Computed values

## Ti₃S₂Se₄ in P3m1, No. 156
rVV10 results
lowest optical phonon at the zone centre (negative if imaginary): 24.84 cm⁻¹

## SrMgAu₂Zn₂ in P3̄m1, No. 164
PET-OMat-S (machine-learned potential) results
lowest optical phonon at the zone centre (negative if imaginary): 48.94 cm⁻¹

## BeZn2Te3 in P3m1, at 1 GPa
LDA+U results
lowest optical phonon at the zone centre (negative if imaginary): 39.53 cm⁻¹

## RbSrCO₃F in P6̄m2, No. 187, (101̄0) in-plane biaxial strain of -1%
PBEsol results
lowest optical phonon at the zone centre (negative if imaginary): 84.30 cm⁻¹
mean electronic relative permittivity: 2.464
long-wavelength refractive index (mean over directions): 1.570

## CH₃Cl in Cmc2₁, No. 36, 6 GPa
r2SCAN+D3(BJ) results
lowest optical phonon at the zone centre (negative if imaginary): 130.0 cm⁻¹

## La₂ZnNiSb₂ in P6̄m2, No. 187
PBEsol results
lowest optical phonon at the zone centre (negative if imaginary): -72.76 cm⁻¹

## ordered Rb₀.₅K₀.₅Br in Fm3̄m, No. 225
r2SCAN results
lowest optical phonon at the zone centre (negative if imaginary): 81.88 cm⁻¹
mean electronic relative permittivity: 2.730
long-wavelength refractive index (mean over directions): 1.652
birefringence (extraordinary less ordinary index): 0.000

## CaPtGeSi₂ in I4mm, No. 107
PET-OMat-S (machine-learned potential) results
lowest optical phonon at the zone centre (negative if imaginary): 94.98 cm⁻¹

## Ca4Ru in Pm-3m
vdW-DF3-opt2 results
lowest optical phonon at the zone centre (negative if imaginary): 48.56 cm⁻¹

## BaHfAs₂O₈ in P3̄, No. 147
SevenNet-0 (machine-learned potential) results
lowest optical phonon at the zone centre (negative if imaginary): 42.87 cm⁻¹

## Zr₃Te₂Se in R32, No. 155
vdW-DF3-opt2 results
lowest optical phonon at the zone centre (negative if imaginary): 108.3 cm⁻¹

## ilmenite-type CaSnO₃
r2SCAN results
lowest optical phonon at the zone centre (negative if imaginary): 158.1 cm⁻¹
mean lattice thermal conductivity at 300 K: 12.69 W/(m K)
lattice thermal conductivity across the c axis at 300 K: 14.07 W/(m K)
lattice thermal conductivity along the c axis at 300 K: 9.931 W/(m K)
mean lattice thermal conductivity at 300 K with a single isotope of each element: 12.89 W/(m K)
measured: CaSnO3 (Pnma): thermal conductivity = 0.0333 W/(cm K) (ceramic, 338.6 K, sample density 5.08 g/cm3, water absorption 0.57%, longitudinal heat flow), thermal conductivity = 0.0302 W/(cm K), or 3.02 W/(m K) (317.9 K, specimen density 5.08 g/cm3, 0.57% water absorption, second run)

## HfFe₅ in F4̄3m, No. 216, ε_[110] = +1.2%, uniaxial
r2SCAN results
lowest optical phonon at the zone centre (negative if imaginary): 157.9 cm⁻¹

## Ge₂Sn₄Se₅Te in P3m1, No. 156, -1.5% biaxial strain in (112̄0), no Poisson relaxation
r2SCAN results
lowest optical phonon at the zone centre (negative if imaginary): 26.34 cm⁻¹

## MgSc₃Ru₂ in P4/mmm, No. 123
HSE06 results
lowest optical phonon at the zone centre (negative if imaginary): 87.95 cm⁻¹

## ordered Mg₀.₅Cd₀.₅O in R3m, No. 160, 4 GPa
PBEsol results
lowest optical phonon at the zone centre (negative if imaginary): 75.10 cm⁻¹

## Bi₄Te₄SeS in P2/m, No. 10
r2SCAN+D3(BJ) results
lowest optical phonon at the zone centre (negative if imaginary): 35.65 cm⁻¹

## Pd₃Hg in I4/mmm, No. 139
HSE12s results
lowest optical phonon at the zone centre (negative if imaginary): 115.1 cm⁻¹

## WReS₃Te in P3m1, No. 156
r2SCAN+D3(BJ) results
lowest optical phonon at the zone centre (negative if imaginary): 21.52 cm⁻¹

## YCd₂SbO₆ in R3, No. 146
PBEsol results
lowest optical phonon at the zone centre (negative if imaginary): 86.56 cm⁻¹
mean electronic relative permittivity: 4.667
long-wavelength refractive index (mean over directions): 2.160

## InAl₄SbAs₄ in R3m, No. 160
PBEsol results
lowest optical phonon at the zone centre (negative if imaginary): 36.54 cm⁻¹

## NaGaGeO₄ in I4̄, No. 82
MACE-MPA-0 (machine-learned potential) results
lowest optical phonon at the zone centre (negative if imaginary): 118.0 cm⁻¹

## BaLa₂Hg₃ in P4/mmm, No. 123
PBEsol results
lowest optical phonon at the zone centre (negative if imaginary): 37.84 cm⁻¹

## ordered In₀.₅Ga₀.₅N in R3̄m, No. 166
PET-OMat-S (machine-learned potential) results
lowest optical phonon at the zone centre (negative if imaginary): 117.9 cm⁻¹

## PbTe in P6₃/mmc, No. 194, +2.4% biaxial strain in (112̄0), no Poisson relaxation
GFN1-xTB (tight binding) results
lowest optical phonon at the zone centre (negative if imaginary): -43.93 cm⁻¹

## AuSn₂ in Pnnm, No. 58, (010) in-plane biaxial strain of +3%
r2SCAN results
lowest optical phonon at the zone centre (negative if imaginary): 44.68 cm⁻¹

## TiPt6Pd in P4/mmm, at 15 GPa
PBEsol results
lowest optical phonon at the zone centre (negative if imaginary): 95.63 cm⁻¹

## Tl₃TeBr in C2/m, No. 12
PBEsol results
lowest optical phonon at the zone centre (negative if imaginary): 16.57 cm⁻¹

## Nb₃W₂Mo in Amm2, No. 38
PET-OMat-S (machine-learned potential) results
lowest optical phonon at the zone centre (negative if imaginary): 137.3 cm⁻¹

## Cu₂CdGeSSe₃ in Cm, No. 8
PBEsol results
lowest optical phonon at the zone centre (negative if imaginary): 47.41 cm⁻¹

## MoRh₆Al in P4/mmm, No. 123
PET-OMAD-S (machine-learned potential) results
lowest optical phonon at the zone centre (negative if imaginary): 121.2 cm⁻¹

## TaPd₂Ni in P4/mmm, No. 123, -3.6% biaxial strain in (001), no Poisson relaxation
r2SCAN results
lowest optical phonon at the zone centre (negative if imaginary): 126.9 cm⁻¹